Fe1 Sb1 Tc1 Ti1 (F-43m, No. 216)
functional: r2SCAN meta-GGA
splitting of the top two valence bands: 0.00 eV

Nd2H2I3Br (P3m1)
functional: r2SCAN+rVV10
splitting of the top two valence bands: 0.17 eV

iron trigallide (P42/mnm, No. 136)
functional: r2SCAN meta-GGA
splitting of the top two valence bands: 0.00 eV

Al1 C1 K2 O7 P1 (P21/m, No. 11)
functional: r2SCAN meta-GGA
splitting of the top two valence bands: 0.00 eV